{"compound": "Mg3Hf3Ir3InGa2", "space_group": "Imm2", "method": "PET-OMAD-S (machine-learned potential)", "volume [Å³ per atom]": 17}
{"compound": "Cr2NiAu3Pd2", "space_group": "Fmmm", "method": "DFT-PBEsol", "net moment [μB per atom]": 0.9}
{"compound": "InAl3B2Sb6", "space_group": "P3m1", "method": "DFT-PBEsol", "elastic constant C44 [GPa]": 24.35, "Poisson's ratio (Hill average)": 0.297, "Vickers hardness (empirical estimate) [GPa]": 4.078, "longitudinal speed of sound in a polycrystal [km/s]": 4.297, "transverse speed of sound in a polycrystal [km/s]": 2.310, "elastic Debye temperature [K]": 259.5}
{"compound": "NaPtPO4", "space_group": "I4/mcm", "method": "EV93", "mean electronic relative permittivity": 3.164, "long-wavelength refractive index (mean over directions)": 1.779, "birefringence (extraordinary less ordinary index)": 0.561}
{"compound": "silicon carbide (SiC)", "space_group": "P-6m2", "system": "-0.5% uniaxial strain parallel to [11-20]", "measured": "unstrained SiC (6H, P63mc): band gap = 3.0 eV (298 K)", "method": "ωB97X", "calculated band gap [eV]": 7.2}
{"compound": "Hf2V2N3", "space_group": "Imm2", "method": "DFT-PBEsol", "remark": "without LO-TO splitting", "top optical phonon [cm⁻¹]": 669}
{"compound": "LiThNSe", "space_group": "R-3m", "system": "[11-20], [1-100] shear strain component = +6.75%", "method": "DFT-HSE06", "lowest optical phonon at the zone centre (negative if imaginary) [cm⁻¹]": 83.65}
{"compound": "SrAu2Ge2", "space_group": "I4/mmm", "method": "DFT-r2SCAN", "resistivity from phonons at 300 K (in the basal plane) [μΩ cm]": 19.22, "resistivity from phonons at 300 K (along c) [μΩ cm]": 46.12, "electron-phonon coupling constant λ": 0.840, "electrons' mean free path at 300 K [nm]": 5.407}
{"compound": "Cd2Zn3SSe4", "space_group": "R3m", "method": "DFT-r2SCAN", "hole mass (harmonic mean over directions) [m_e]": 0.371}
{"compound": "Ga2Te3", "space_group": "Cc", "measured": "Ga2Te3 (α, F-43m): formation enthalpy = -239 kJ/mol, or -0.495 eV/atom", "method": "OFR2", "energy of formation [eV per atom]": -0.3}
{"compound": "magnesium dititanate (MgTi2O5)", "space_group": "Pmmn", "measured": "MgTi2O5 (Cmcm): band gap = 3.6 eV (298 K)", "method": "DSH", "calculated band gap [eV]": 6.5}
{"compound": "IrPtAl2", "space_group": "Fm-3m", "method": "DFT-HSE06", "energy of formation [eV per atom]": -1.0}
{"compound": "La2CoSn", "space_group": "R3m", "system": "-0.8% biaxial strain in the (11-20) plane", "method": "DFT (LDA)", "calculated band gap [eV]": 0.0}
{"compound": "BaNiZnAs2", "space_group": "I-4m2", "method": "rSCAN", "volume [Å³ per atom]": 21}
{"compound": "Hf2ZrS4Te2", "space_group": "P3m1", "system": "at 2 GPa", "method": "r2SCAN+D3(BJ)", "calculated band gap [eV]": 0.0}
{"compound": "TiPdAu", "space_group": "I4mm", "method": "WC", "density of states within about 0.2 eV of the Fermi level [states/eV per atom]": 0.520, "mean Fermi velocity [10⁵ m/s]": 3.628}